## pseudomorphic Co on Ni(111), 3 monolayers
r²SCAN+rVV10 results
workfunction: 5.27 eV
nearest-neighbour distance between first-layer atoms and substrate Ni atoms: 2.46 Å
Bader atomic charge averaged over the first layer: 0.06 e
magnitude of the Hirshfeld spin population N↑ − N↓ per atom in the top layer: 1.83 μ_B
surface-layer d-band centre with respect to the Fermi level: -1.83 eV

## a-InGaZnO4, O atom (bonded to 1 In, 2 Ga and 1 Zn; 4.00 Å from the defect) at interstitial H (charge -1; as a hydroxyl; nearest metals Zn at 2.3 Å, Ga at 2.3 Å, Ga at 2.5 Å, Ga at 2.6 Å and Zn at 2.9 Å)
DFT-r2SCAN results
remark: such values missed their lab check; a learned potential made the glass; it may ionize in a larger cell; metals trap two of the electrons, and in HSE06 such forms are almost never as stable as charge +1
¹⁷O QCC (C_Q): -3.90 MHz
η (EFG): 0.77

## Al/F co-substituted rutile TiO2 (1 Ti-site Al and 1 O-site F per 8 f.u.), lowest-energy config. found, (110) film, ε_biaxial = +2%, SG P1
DFT-PBEsol results
remark: not checked against measurements
lowest optical phonon frequency ω(Γ) for the 24-atom cell with no LO-TO correction: 62 cm^-1
Gamma-point frequency of the top optical branch (24-atom cell, nonanalytic term omitted): 792 cm^-1

## c-silicon, substitutional Tl
DFT-r2SCAN results
d_min(Tl–Si), q = 0: 2.48 Å
thallium displacement from the lattice site in the 0 charge state: 0.09 Å
d_min(Tl–Si), q = -1: 2.48 Å
thallium displacement from the lattice site in the -1 charge state: 0.04 Å

## titanium diboride (P6/mmm, #191), vacancy-mediated Ag diffusion, replacing titanium, with a titanium-site vacancy as its partner
DFT-r2SCAN results
remark: not checked against measurements; may not be converged with the cell's size
binding energy of the solute–vacancy pair (positive values mean binding): 0.12 eV

## β-Si3N4(0001) with 6.0 NH2 and 6.0 NH per nm², etch step (*N)ZrF3 + H2O(g) → *NH + ZrF3(OH)(g) (H2O breaking the last Zr-N back bond; once the site has reacted with 2 HF; Zr in place of the reacting Si atom; the site also has a dative bond to *NH2), 1.50 nm² cell
HSE06-D3(BJ)//r²SCAN+rVV10 with a ωB97M-V cluster correction results
remark: r2SCAN+rVV10 missed its lab check on barriers
activation barrier relative to the adsorbed reactants: 0.73 eV
E(TS) − E(separated reactants): 0.22 eV
activation energy of the reverse reaction starting from the adsorbed products: 1.11 eV
overall Ea (max. rise from any state to a later one, incl. desorption): 1.90 eV

## CCCCHO/Ru(10-11)
rev-vdW-DF2 results
remark: this method missed its lab check
ΔE_form with CH4, H2O and H2 gases as the energy reference: 4.35 eV

## aqueous cleavage of the Si-O bond of Si(OSiH3)2(CH3)-OSiH3 (a cluster model of a low-k organosilicate) by NH2OH (by its O), 3 extra explicit H2O, [etchant] = 1 M, associative pathway
LC-ωPBE-D3(BJ)/SMD//B3LYP-D4 results
remark: this method missed its lab check
complexation free energy at 25 °C (reactant complex minus separated reactants): 31.2 kJ mol⁻¹
first transition-state free energy referenced to the reactants at infinite separation (silicon–oxygen bond formation, 25 °C): 54.4 kJ mol⁻¹
G(adduct intermediate) − G(separated reactants) at 25 °C: 52.0 kJ mol⁻¹
G_rel of transition state 2 (H transfer and Si–O bond rupture, 25 °C, zero at the isolated reactants): 97.5 kJ mol⁻¹
ΔGPC relative to isolated reactants (T = 25 °C): 51.4 kJ mol⁻¹

## gaseous PtOCl⁺, triplet, cation of: chlorooxoplatinum
ωB97X-D3(BJ) results
r(Pt-O): 1.696 Å
r(Pt-Cl): 2.141 Å
Cl-Pt-O bond angle: 117 °

## Si substituting for Sc at the coincidence interface of Al3Sc(111) with Ta-terminated WC-type TaN(0001), one solute atom per 0.87 nm², matched at 1:4 surface cells, rotated by 0°, TaN strained by -1.6% and -1.6%
DFT-r2SCAN results
remark: not checked against measurements; an idealized interface, with no sites tried inside the TaN
ΔE_seg for the lowest-energy segregation site, bulk Al3Sc substitutional reference (negative = attractive): -1.18 eV

## amorphous SiO2 with 4.1 OH per nm², MoO2Cl2 adsorbed on a full inhibitor layer of butanoic acid (bound by nPrCOOH + OH* → C4H7O2* + H2O; 3.4 per nm²), less one molecule per cell,, 1.45 nm² cell, gas at 10 Pa
transition-state theory on ωB97M-V//r²SCAN+rVV10 results
remark: not checked against measurements; one patch of a glass that a learned potential made; the slab has a lower form; with estimated vibrations
log₁₀ of the equilibrium fractional surface coverage of the undissociated molecule at 400 °C, reactions excluded: -8.0

## Rh(C2H4)Cp adsorbed on Si-terminated MnP-type RhSi(011) (axes b < a < c)
rev-vdW-DF2 results
d(Rh_ads–Si_surf), shortest: 2.48 Å
shortest rhodium-rhodium bond from adsorbate to surface: 2.96 Å
length of the longest Rh-C bond within the adsorbed species: 2.35 Å
longest intra-adsorbate C-C bond length: 1.44 Å

## Si4O5N2/Si(001) interface with a nearby oxygen vacancy, d = 0.6 Å from interface 1 into a-Si4O5N2, local coordination 2 × Si
DFT-HSE06 results
remark: one site in one model; shallow levels aren't counted
defect charge stable across the Si bandgap: 0.00 e

## Ru(acac)3 adsorbed on Mo(110), with half a layer of O in threefold hollows (2×1), associative (non-dissociative) adsorption at 0.55 nm⁻²
vdW-DF2 results
remark: not checked against measurements; partly dissociated, with a bond stretched by over 18%
ΔE_ads (negative means binding): -1.37 eV

## an O vacancy near the interface of amorphous HfO2 on amorphous In2O3, 2.0 Å into the amorphous HfO2 from interface 1, total charge +1, reaction: H in the O vacancy → the vacancy + H on a nearby anion
HISS + transition-state theory with a kT/h prefactor results
remark: one path at one site in one model; the products have a lower arrangement; not checked against measurements
log10 of the ZPE-corrected reverse rate constant in s⁻¹ at 125 °C: 0.8
log10 of the ZPE-corrected reverse rate constant in s⁻¹ at 400 °C: 6.0

## substitutional B impurity at a lattice site 3.7 Å beneath the (100) surface of Rh, B moves off-site on relaxation
RPBE on rescaled rev-vdW-DF2 geometries results
remark: the same calculation in rev-vdW-DF2 missed its lab check on pure metals
substitution energy of B for Rh (B referenced to gas-phase BH3 minus 3/2 H2, Rh to solid Rh): 0.26 eV

## the reaction Si3H8* → SiH3SiHSiH3* + H* on Si-terminated CoSi2(111) precovered with 6.3 CH2CHCH2 per nm², 1.12 nm² cell
harmonic transition-state theory on RPBE//rev-vdW-DF2 results
remark: the surface itself rearranges; the search may have missed a lower arrangement of the layer; the barrier may be too low, as DFT didn't follow the whole path; the reactant is unbound in this method, so this means little
log10(kf/s⁻¹) at 200 °C: -18.7
log10(kf/s⁻¹) at 300 °C: -13.5
log10(kf/s⁻¹) at 400 °C: -9.9

## the gas-phase reaction Ga(allyl)3 → Ga(allyl)2 + allyl
a collision-limit estimate on PBE0-D3(BJ) results
remark: not checked against measurements
upper bound on log10(k∞/s⁻¹) at 200 °C: -5.6
upper bound on log10(k∞/s⁻¹) at 300 °C: -1.3
upper bound on log10(k∞/s⁻¹) at 400 °C: 1.8

## amorphous Ga-Zn oxide (Ga:Zn = 2:1), O atom (bonded to 2 Ga and 1 Zn; 3.08 Å from the defect) at an O vacancy holding one H (charge +1; as H on metal; the missing O was bonded to 3 Ga; nearest metals Ga at 1.8 Å, Ga at 2.0 Å, Ga at 2.3 Å, Zn at 3.2 Å and Ga at 3.3 Å)
DFT-r2SCAN results
remark: such values missed their lab check; a learned potential made the glass
¹⁷O QCC (C_Q): 4.68 MHz
η (EFG): 0.26

## titanium aluminide (P4/mmm, #123), freestanding 0.61-nm-thick (001)-oriented thin film, slab of 3 atomic layers with two Al-terminated surfaces, Miller indices based on the 4-atom cell
RPBE on rescaled r²SCAN geometries results
DOS at EF: 0.500 states/(eV atom)

## aqueous [Au(C6H5N3)(OH)(H2O)2]²⁺, square planar, singlet, ligand bound by 1 ring N, protonated at ring N; ligand, in any protonation state: benzotriazole
ωB97M-V/SMD//B3LYP-D4 with no outer waters results
WBI(Au–N_ring): 0.48
Au-OH bond order (Wiberg): 0.62
lowest Au–OH2 Wiberg bond index: 0.27
Au–H₂O Wiberg bond order (highest value): 0.31

## the reaction SiH2CH3* → CH3* + SiH2* on Si-terminated C49-TiSi2(021) (axes a < c < b)
RPBE//rev-vdW-DF2 results
intrinsic activation energy of the surface step, from the adsorbed reactant: 1.45 eV

## a 3-atom Cu cluster on monolayer WSe2, unreacted with the surface
r²SCAN+rVV10 results
remark: this method missed its lab check; the program warned about an electronic state
energy of the heaped or upright form less the flat-lying form: -0.24 eV

## an isolated pair of neutral Cl and Zn atoms, lowest electronic state found, classical scattering by the repulsive part of the potential, Zn striking Cl at rest, by laboratory energy
scalar-relativistic r²SCAN results
remark: not checked against measurements
nuclear stopping power per unit atomic number density at 284 eV: 412 eV Å²
nuclear stopping power per unit atomic number density at 853 eV: 727 eV Å²
nuclear stopping power per unit atomic number density at 2844 eV: 1280 eV Å²
nuclear stopping power per unit atomic number density at 8533 eV: 1830 eV Å²